Calculated properties

1. the reaction Al(CH3)2Cl* → Al(CH3)2* + Cl* on Cu(111): optB88-vdW//rev-vdW-DF2 (remark: the same calculation in rev-vdW-DF2 missed its lab check) activation barrier from the adsorbed reactant 0.31 eV, energy of the transition state relative to the gas-phase reactant -0.77 eV
2. *CCHOH → *CCHO + *H over Ru(0001): rev-vdW-DF2 (remark: this method missed its lab check) activation barrier from the adsorbed reactant 0.72 eV
3. loss of one H atom from adsorbed (CH<sub>3</sub>)<sub>3</sub>CNH<sub>2</sub> to the surface, forming (CH<sub>3</sub>)<sub>3</sub>CNH* and H*, on Al-terminated Al<sub>3</sub>Ta(110): RPBE//rev-vdW-DF2 activation barrier from the adsorbed reactant 1.29 eV, energy of the transition state relative to the gas-phase reactant 0.85 eV
4. amidinate ligand loss from Al(N(CH<sub>3</sub>)<sub>2</sub>)2(Me-amd)* to give Al(N(CH<sub>3</sub>)<sub>2</sub>)2* and Me-amd* on Al/Ir-terminated IrAl(110), Me-amd: N,N'-dimethylacetamidinate: rev-vdW-DF2 (remark: this method missed its lab check) activation barrier from the adsorbed reactant 0.57 eV, energy of the transition state relative to the gas-phase reactant -2.27 eV
5. reaction SiF* → F* + Si* on Ru/Si-terminated CsCl-type RuSi(110): RPBE//rev-vdW-DF2 activation barrier from the adsorbed reactant 1.15 eV
6. elementary step SiHCl* → SiH* + Cl* on the Si-terminated (011) surface of MnP-type RhSi (axes b < a < c): r2SCAN+rVV10//rev-vdW-DF2 (remark: the same calculation in rev-vdW-DF2 missed its lab check) activation barrier from the adsorbed reactant 0.35 eV
7. the reaction COOH* → CO2* + H* on Al/Ni-terminated NiAl(110): RPBE//rev-vdW-DF2 activation barrier from the adsorbed reactant 1.26 eV
8. elementary step CH<sub>3</sub>CCH* + * → CH<sub>3</sub>CC* + H* on θ-CuAl<sub>2</sub>(001) with Al termination: optB88-vdW//rev-vdW-DF2 (remark: the same calculation in rev-vdW-DF2 missed its lab check) activation barrier from the adsorbed reactant 1.54 eV, energy of the transition state relative to the gas-phase reactant -0.71 eV